{"formula": "monoclinic hafnium dioxide", "case": "O_i–W_Hf, charge +1, spin 1/2, about C1 symmetry, nucleus: Hf with 8 O at 2.02 to 2.48 Å, 2.17 Å from the atom with the most spin", "xc": "PBEsol on HSE06 geometries", "remark": "this charge is never the stable one; the isotropic part lacks core polarization", "isotropic ¹⁷⁷Hf hyperfine coupling a [MHz]": -16.9, "axial ¹⁷⁷Hf hyperfine coupling b (A∥ = a + 2b) [MHz]": -0.51}
{"formula": "hafnium zirconate (HfZrO4)", "sg": "Pc", "case": "Ti_Hf–N_O, polar orthorhombic phase, Hf and Zr in alternate (001) planes, charge 0, spin 1/2, on the O site with 2 Hf and 1 Zr at a mean 2.11 Å, about C1 symmetry, nucleus: Hf with 6 O at 2.03 to 2.27 Å and 1 N at 2.26 Å, 2.26 Å from the atom with the most spin", "xc": "DD-PBE0 on HSE06 geometries", "remark": "hardly checked against measurements for such a metal; this charge is never the stable one; the isotropic part lacks core polarization", "isotropic ¹⁷⁷Hf hyperfine coupling a [MHz]": -14.7, "axial ¹⁷⁷Hf hyperfine coupling b (A∥ = a + 2b) [MHz]": -0.48}